First-principles data

Q: What does LDA give for ZnPbP2 [I-42d] (remark: without LO-TO splitting)?
A: The highest phonon wavenumber at q = 0 (without LO–TO splitting) is 351 cm-1.

Q: What does HSE06+D3(BJ) give for 2H beta-GaSe (initial space group P63/mmc) (remark: doubtful: it includes the strain energy of another functional's geometry)?
A: The ΔEf is -0.67 eV/atom.
Experimentally, GaSe (phase not stated) has a formation enthalpy of -161.2 kJ/mol.

Q: What does r2SCAN-L give for GaAl3As3Bi [R3m]?
A: The harmonic mean of the directional hole effective masses is 0.146 m_0.

Q: What does LDA give for Sn3CdO4 [Amm2]?
A: The atomic volume is 16.4 Å³ per atom.